Simulation summary

Compound	System	Method	Remark	⁴⁷Ti QCC [MHz]
anatase TiO2	Fe_{Ti}, charge 0, spin 2, about D2d symmetry, nucleus: Ti with 6 O at 1.88 to 2.01 Å, 3.04 Å from the atom with the most spin, mean of 4 alike	r²SCAN on HSE06 geometries	not checked against measurements	4.16